Computed values

We ran r2SCAN on r2SCAN+rVV10 geometries on an F atom (bonded to Ti of the surface) of reacted CF (split into C (on Si and Ti) and F (on Ti)) on bare TiSi2 (001) substrate (C54 phase) (adsorbate coverage of 0.64 per nm²) (remark: the thin slab distorts; the surface is metastable, as it has a lower form; other products may be lower) and found that its initial-state Bader charge of F (no core hole) is -0.68 e, its Q_Bader of F (final state, incl. core-hole charge) is -0.01 e and its gain in QTAIM electron population of the adsorbate due to the core hole (exaggerates the charge transfer) is 0.33.